{"compound": "Nb5C2N3", "space_group": "R-3m, No. 166", "system": "+0.5% (10-10) biaxial strain", "method": "PET-MAD-S 1.6 (machine-learned potential)", "average volume per atom [Å3/atom]": 11.2}
{"compound": "SiGe", "space_group": "Cc", "system": "-2% biaxial strain in the (010) plane", "method": "Tersoff (force field)", "average volume per atom [Å3/atom]": 20.7}